1. non-crystalline Ga-Zn oxide of metal composition Ga:Zn = 1:2, O atom (bonded to 1 Ga and 2 Zn; 2.52 Å from the defect) at an O vacancy (charge 0; the missing O was bonded to 4 Zn; nearest metals Zn at 1.7 Å, Zn at 1.8 Å, Zn at 2.0 Å, Zn at 3.1 Å and Zn at 3.3 Å): r2SCAN (remark: not checked against measurements; a learned potential made the glass; with the core hole its sign may differ) initial-state O 1s binding-energy shift (relative to its element's mean in the defect-free film) -0.44 eV, initial-state O 1s binding-energy shift (relative to the same atom without the defect) -0.21 eV
2. amorphous 1:1:4 indium-gallium-zinc oxide, O atom (bonded to 1 In and 3 Zn; 3.74 Å from the defect) at interstitial H (charge -1; as a hydroxyl; nearest metals Zn at 2.3 Å, Zn at 2.5 Å, Zn at 2.5 Å, Zn at 2.6 Å and Zn at 2.9 Å): LAK on r²SCAN geometries (remark: such values missed their lab check; a learned potential made the glass; metals trap two of the electrons, and in HSE06 such forms are almost never as stable as charge +1; includes a lasting rearrangement of the glass) quadrupole coupling C_Q of ¹⁷O -1.81 MHz
3. H in place of one Ru atom 2.1 Å below the Al/Ru-terminated RuAl(110) surface, H sits at the side of the vacancy, whose formation is included: BEEF-vdW on rescaled rev-vdW-DF2 geometries (remark: the same calculation in rev-vdW-DF2 missed its lab check on pure metals) substitution energy (H taken from gaseous ½ H2, Ru returned to solid Ru) 1.42 eV, segregation energy (from the like site 4.2 Å deep, negative if this site is favored) -0.46 eV
4. 8-cation-layer (11-20) free-standing slab of La$_{2}$O$_{3}$ in the hexagonal P-3m1 phase, orientation given for a 3.9 × 3.9 × 6.1 Å bulk cell, each surface carrying 2 adsorbed HF per 41 Å²: one-shot HSE06 on r²SCAN+rVV10 orbitals and geometries (remark: not checked against measurements; sensitive to the arrangement of H) change in ionisation energy from the bare film (from the bulk band edge, mean of both faces) 0.81 eV
5. Si vacancy with added 2 H near the interface of nitrided SiO2 on 4H-SiC(11-20), 2.2 Å on the 4H-SiC side of interface 1: HSE06 (remark: one site in one model; the defect moves or rebonds away from this site; includes a wider rearrangement of the stack; a broken-symmetry spin state; not checked against measurements) binding energy (positive if bound) relative to 2 free H atoms (charge 0 before and after) 7.68 eV
6. alpha-quartz GeO2 (P3121), F on O's site next to Y on Ge's site, charge -1, spin 1/2, about C1 symmetry, nucleus: O with 2 Ge at 1.74 to 1.77 Å, 3.41 Å from the atom with the most spin: r²SCAN on HSE06 geometries (remark: this charge is never the stable one; in a test radical the isotropic part was over 25% off the all-electron value) isotropic ¹⁷O hyperfine coupling a -15.7 MHz, axial ¹⁷O hyperfine coupling b (A∥ = a + 2b) -0.97 MHz
7. diffusion of the pair of substitutional Ru and a vacancy on Al sites along the Σ5 (210)[001] symmetric tilt grain boundary in L12 Al3Sc: PBEsol (remark: not checked against measurements) segregation energy from the same defect in bulk Al3Sc (negative if bound) -2.08 eV
8. the aqueous cleavage of the Si-N bond of Si(CH3)3-NHSiH3 (a cluster model of SiCN) by F⁻ with NH4⁺, 3 further explicit waters, etchant at 1 mol/L, its parts already together, associative path: PBE0-D3(BJ)/SMD//B3LYP-D4 (remark: this method missed its lab check; in ωB97M-V/SMD it lies below a neighboring minimum, so is no barrier from that side) Gibbs energy of the second transition state relative to the separated reactants (Si-N breaks, 25 °C) 43.8 kJ/mol
9. rocksalt-structured ZnO with substitutional Si (4.17% of cation sites) and charge-compensating cation vacancies (4.17% of cation sites), unstressed, disorder represented by a single Zn$_{44}$Si$_{2}$O$_{48}$ quasirandom cell: PBEsol (remark: the same calculation in r2SCAN+rVV10 missed its lab check) energy relative to the wurtzite phase 170.6 meV per formula unit
10. amorphous Hf$_{0.5}$Zr$_{0.5}$O$_{2}$/amorphous SiO$_{2}$ heterostructure, O vacancy (charge +2; 2.7 Å into the amorphous Hf0.5Zr0.5O2 from the interface; nearest its centre are O at 1.5 Å, O at 1.7 Å and Zr at 1.8 Å) in a stack: PBEsol on HSE06 geometries (remark: atoms' shifts narrowly missed their lab check; one small model of the interface; includes a wider rearrangement of the stack; atoms move off their sites) initial-state Hf 4f binding-energy shift caused by the defect (one atom 2.6 Å from the defect's centre) 0.95 eV, initial-state O 1s binding-energy shift caused by the defect (one atom 2.9 Å from the defect's centre) 0.02 eV, initial-state O 1s binding-energy shift caused by the defect (one atom 3.1 Å from the defect's centre, the lower in value of 2 sorts there) -0.23 eV, initial-state O 1s binding-energy shift caused by the defect (one atom 3.1 Å from the defect's centre, the higher in value of 2 sorts there) 0.45 eV, initial-state Hf 4f binding-energy shift caused by the defect (one atom 3.2 Å from the defect's centre) -0.04 eV, initial-state O 1s binding-energy shift caused by the defect (one atom 3.2 Å from the defect's centre) 0.44 eV
11. cubic yttrium(III) oxide, Al$_{Y}$–H$_{i}$ pair, charge +2, spin 1/2, on the Y site with 6 O at a mean 2.28 Å, about C1 symmetry, nucleus: O with 3 Y at 2.25 to 2.35 Å, with the most spin: r²SCAN on HSE06 geometries (remark: in a test radical the isotropic part was over 25% off the all-electron value) isotropic ¹⁷O hyperfine coupling a -86.1 MHz, axial ¹⁷O hyperfine coupling b (A∥ = a + 2b) -112 MHz
12. vacuum-separated ZrO$_{2}$ (-111) slab containing 6 cation layers and constructed from the monoclinic structure (space group P21/c), 2x1 cell, bare film, Si-doped at 1 Zr sites, cell area 89 Å², dopants in the 2nd cation layer: one-shot HSE06 on r²SCAN+rVV10 orbitals and geometries (remark: the same calculation in r2SCAN+rVV10 missed its lab check) segregation energy from the film's middle (negative if favorable) -0.146 eV per Si
13. 2H-MoTe$_{2}$ (P63/mmc) with 6.25% of the Te atoms replaced by O (1.6×10²¹ cm⁻³), layered bulk crystal, periodic neutral dopants, pristine r2SCAN+rVV10 cell, no SOC: LAK on r²SCAN+rVV10 geometries (remark: not checked against measurements) band velocity relative to the undoped band's (corrected for the array's band folding, conduction band, at the level that one electron per dopant would reach) 0.64, spectral weight kept by the unfolded band (conduction band, at the level that one electron per dopant would reach) 75 %, share of the band on O (conduction band, at the level that one electron per dopant would reach) 1.5 %, share of the band on the replaced atom before doping (conduction band, at the level that one electron per dopant would reach) 1.1 %
14. H-covered Ge(110) with one adatom bound to each topmost Ge, etch step (*Ge)(*GeH)2Ge• + NF3(g) → (*Ge)(*GeH)2GeF + NF2(g) (the dangling bond taking F from NF3), periodic slab with a lateral area of 1.36 nm²: r²SCAN+rVV10 (remark: its k-points omit Γ, so the gap may be too wide) highest occupied level of the slab (before the step, relative to vacuum) -4.87 eV, lowest unoccupied level of the slab (before the step, relative to vacuum) -4.05 eV, highest occupied level of the slab (after the step, with any gaseous product gone, relative to vacuum) -5.18 eV
15. t-HfO$_{2}$ (101) slab in vacuum (P42/nmc, 6 cation layers), both faces clean, 1 O vacancy and 2 substitutional In (Hf site, mid-film) per 45 Å² cell, (hkl) in the 3.6 × 3.6 × 5.2 Å setting: r²SCAN+rVV10 (remark: not checked against measurements; the doped film is only metastable; the k-mesh can miss a band edge) electron affinity (face with the higher vacuum level) 3.09 eV, calculated band gap (counting any surface states) 4.1 eV
16. 4H-silicon carbide (P6$_{3}$mc), Sc$_{Si}$–F$_{i}$ pair, 4H polytype, charge +1, Cs symmetry, atom: the defect's F, with 1 C and 1 Sc as neighbours: r2SCAN on-site force constant (stiffest axis, with all other atoms held) 42.3 eV/Å², on-site force constant (middle axis, with all other atoms held) 4.25 eV/Å², on-site force constant (softest axis, with all other atoms held) 1.82 eV/Å²
17. monoclinic hafnium dioxide, Zr$_{Hf}$–Zr$_{Hf}$ pair, charge -1, spin 1/2, about C1 symmetry, nucleus: Hf with 7 O at 2.03 to 2.25 Å, 3.35 Å from the atom with the most spin: r²SCAN on HSE06 geometries (remark: hardly checked against measurements for such a metal; the isotropic part lacks core polarization) isotropic ¹⁷⁷Hf hyperfine coupling a -9.17 MHz, axial ¹⁷⁷Hf hyperfine coupling b (A∥ = a + 2b) 0.76 MHz
18. reaction Ni(dmap)2(g) + 2 SiH4(g) → Ni(s) + 2 SiH3OCH(CH2N(CH3)2)(CH3)(g) + H2(g), dmap: 1-dimethylamino-2-propoxide: r²SCAN+rVV10//rev-vdW-DF2 (remark: this method missed its lab check, putting depositions too far uphill) electronic reaction energy -2.10 eV, reaction free energy with each gas at 1 bar (200 °C) -2.30 eV, reaction free energy with each gas at 1 bar (300 °C) -2.35 eV, reaction free energy with each gas at 1 bar (400 °C) -2.40 eV
19. bare θ-TaN(0001), ending in Ta, etch step HF(g) → F (on 3 Ta) + H (on 3 Ta) (HF breaking its H-F bond), 0.89 nm² cell: r²SCAN+rVV10 (remark: its electronic state is in doubt; the surface is metastable, as it has a lower form) zero-point correction to the adsorption energy before reaction 0 eV, zero-point correction to the reaction energy (from the separated reactants to the product) 0.00 eV
20. Ta4N5 (I4/m), B migration by the interstitial mechanism, in the fastest direction, along [001], under 1 bar each of B2H6 and H2, as if the solution stayed dilute and no compound formed: r²SCAN + harmonic transition-state theory (remark: not checked against measurements; one hop wasn't confirmed by a DFT saddle, so a barrier may be higher; a lower path may have been missed) log10 of the permeability in atoms/(m s) (100 °C) -40.7, log10 of the permeability in atoms/(m s) (400 °C) -10.2, log10 of the permeability in atoms/(m s) (800 °C) 4.0
21. magnesium aluminum oxide spinel (Fd-3m), point defect Be$_{Mg}$: HSE06 (remark: a charge may not be stable; the carriers may be the host's own; the host's gap may be too narrow) transition level above valence band (+2/+1) 0.29 eV, transition level below conduction band (+2/+1) 6.89 eV
22. gas-phase ligand exchange Sc(acac)3 + AlH3 → ScH(acac)2 + AlH2(acac), acac: acetylacetonate: ωB97X-D3(BJ) Sc-H distance (new bond in the first product) 1.82 Å, Sc-H Mayer bond order (new bond in the first product) 0.94, Hirshfeld charge on the Sc in the first product 0.52 e, Al-O distance (new bond in the second product) 1.84 Å, Al-O Mayer bond order (new bond in the second product) 1.38, Hirshfeld charge on the Al in the second product 0.41 e
23. Cl substituted for Al at the metastable coincidence heterointerface between Al-terminated (001)-oriented θ-CuAl$_{2}$ and N-terminated (0001)-oriented WC-prototype TaN, area per solute 1.08 nm², supercell with 3:15 surface cells, rotation angle 15°, in-plane strains in TaN of 0.1% and -3.7%: RPBE (remark: the same calculation in r2SCAN missed its lab check; an idealized interface, with no sites tried inside the TaN; the clean interface may be only metastable; may depend strongly on the coverage; a lower structure may exist; the fracture surfaces are metastable; a lower, rearranged form isn't counted; the conductor would break within itself first) Rice-Wang change in the work of separation per solute atom (negative if embrittling) (solute on the CuAl2 fracture surface) -2.24 eV
24. bare Pt(111), ordered monolayer of the carboxylic acid C9H18O2 (R-COOH → RCOO* + ½ H2, R = octyl), 5 molecules per nm², 1 per cell: rev-vdW-DF2 (remark: this kind of calculation missed its lab check; such tilts were far too large) tilt of the tails from the surface normal 33 degrees